First-principles data

- rearranged form of amorphous HfO2 with F, then modified (added HF: 5.0 per nm²), recoil ejection of HF from the surface, kick along the outward normal to the group HF as a whole, which has 1 F-Hf bond to the surface and whose F lies 2.49 Å below the highest atom, 1.19 nm² cell at 0 K, one trajectory after a recoil of 1.587 eV: r2SCAN molecular dynamics (remark: may be off, as the trajectory didn't conserve energy well; a learned potential made the glass) gain in potential energy (at 13.3 fs) 0.23 eV, gain in potential energy (at 28.3 fs) 0.49 eV, gain in potential energy (at 46.3 fs) 0.70 eV, gain in potential energy (at 64.3 fs) 0.82 eV, gain in potential energy (at 85.3 fs) 0.87 eV, gain in potential energy (at 109.3 fs) 0.90 eV